* otherwise H-terminated Ge(110), band of the rock of SiH2 bonded to Ge and Si (mixed with the rock of SiH3 bonded to Si; one mode per cell) at the reacting site after the step Si2H6(g) → Si2H5* + H* (at two bonded surface atoms (bare Ge and bare Ge)), 1.4 nm² surface cell: rev-vdW-DF2 (remark: not checked against measurements; the product may have lower forms; less sure, as it couples to atoms that were held) infrared intensity (per cell, field normal to the surface) 0.6 km/mol
* a-In–Ga–Zn–O with cation ratio In:Ga:Zn = 3:1:2, O atom (bonded to 3 In and 1 Zn at 1.97 to 2.60 Å), quenched, defect-free, sample ID 3: r²SCAN (remark: such values missed their lab check; a learned potential made the glass) quadrupole coupling C_Q of ¹⁷O 3.04 MHz, field-gradient asymmetry η 0.21
* H-terminated Si(110) (one H per top-layer Si atom), reaction Si-H* + PCl3 → Si-PCl2* + HCl, surface cell area 1.25 nm²: rev-vdW-DF2//r2SCAN+rVV10 (remark: not checked against measurements) reaction energy (from the separated reactants to the adsorbed products) -0.24 eV, reaction energy (from the separated reactants to the separated products) -0.01 eV, desorption energy of the gaseous product 0.23 eV
* gas-phase dissociative electron attachment e⁻ + SnF4(NCMe) → SnF4⁻ + MeCN, NCMe: acetonitrile: r2SCAN-D4//ωB97X-D3(BJ) (remark: not checked against measurements) thermochemical threshold energy at 0 K -1.74 eV